Compound & Space group & System & Theory & Remark & A_iso(¹⁷⁷Hf) [MHz] & ¹⁷⁷Hf anisotropic hyperfine parameter b (A∥ = a + 2b) [MHz] \\
\hline
monoclinic HfO2 & P2_1/c, #14 & La_Hf–Al_Hf, charge -1, spin 1/2, about C1 symmetry, nucleus: Hf with 7 O at 2.02 to 2.30 Å, 3.59 Å from the atom with the most spin & PBEsol on HSE06 geometries & this charge is never the stable one; the isotropic part lacks core polarization & -7.84 & 0.65 \\